First-principles data

In4SSeTe4 (Pm)
functional: r²SCAN+D3(BJ)
density ρ: 6.129 g/cm^3
average nearest-neighbour interatomic distance: 2.744 angstrom
a-axis lattice constant: 7.260 angstrom
b: 4.099 angstrom
c: 10.18 angstrom
conventional unit cell angle β: 104.9 deg

cubic Mn$_{3}$Pb (Pm$\bar{3}$m)
functional: LDA
remark: not the ground state
total magnetic moment per atom: 2.52 μ_B/atom

Heusler MnCo$_{2}$Ge, (001)-plane biaxial strain: -4.5%, cell clamped out of plane
functional: PBEsol
electronic DOS in a window of about ±0.2 eV centered on the Fermi energy: 0.367 states/eV per atom
avg. Fermi velocity v$_{F}$: 4.468 10⁵ m/s
spin polarization near the Fermi level: 53.34 %
maximum atom-resolved spin moment: 2.873 μB
E$_{strain}$: 80.28 meV atom⁻¹
average in-plane stress (tensile positive): -28.24 GPa
experiment: unstrained MnCo2Ge (Fm-3m): ordered moment 3.61 μB (for Mn, spin moment, neutron scattering)

rhombohedral Sr$_{2}$RuGa (R3m), under 1.5 GPa pressure
functional: PET-OMAD-S (machine-learned potential)
remark: without LO-TO splitting
highest Γ-point phonon frequency: 265 cm⁻¹

tetragonal TiWSi (I4mm)
functional: optB88-vdW
electronic DOS in a window of about ±0.2 eV centered on the Fermi energy: 0.499 states/eV per atom
avg. Fermi velocity v$_{F}$: 3.445 10⁵ m/s

Zr3TiBi2As2 (P3m1), on the lattice of Zr3TiBi2P2
functional: r²SCAN
softest optical mode frequency at q = 0 (negative if unstable): 75.24 cm⁻¹

monoclinic AlAsO$_{4}$ (P2$_{1}$), using the AlPO$_{4}$ cell parameters
functional: r²SCAN
softest optical mode frequency at q = 0 (negative if unstable): 27.33 cm⁻¹

tetragonal MgZrPd$_{2}$ (I4/mmm)
functional: HISS
calculated band-gap energy: 0.00 eV